{"formula": "CuMnAs", "sg": "P4/nmm", "case": "-2% biaxial strain in the (001) plane", "xc": "DFT-PBEsol", "remark": "not the ground state; without LO-TO splitting", "highest optical phonon frequency at Γ [1/cm]": 260}
{"formula": "Pd3In", "sg": "Pm-3m", "case": "+2% uniaxial strain along [001], other dimensions held", "xc": "DFT-PBEsol", "remark": "without LO-TO splitting", "highest optical phonon frequency at Γ [1/cm]": 196}